Simulation summary

1. SrPbCl4 (space group R-3m, No. 166), under uniaxial strain of +4.5% in the [11-20] direction: DFT-PBE lowest q = 0 optical phonon frequency ν_opt (minus sign if imaginary) 22.08 cm⁻¹, relative permittivity εr (electronic contribution, averaged over directions) 3.650, directionally averaged long-wavelength refractive index 1.910
2. smithsonite (ZnCO3) (space group R-3c, No. 167), biaxially strained by +3% in the (10-10) plane: mBJ calculated minimum direct band gap 6.642 eV
3. ZrVO4 (space group Pmc21), spins ferromagnetic: DFT-PBEsol (remark: doubtful) maximum local spin moment 0.724 μ_B
4. MgPbO2 (space group P4/nmm, No. 129), under uniaxial strain of +0.8% in the [001] direction: DFT-PBEsol calculated VBM–CBM gap 1.8 eV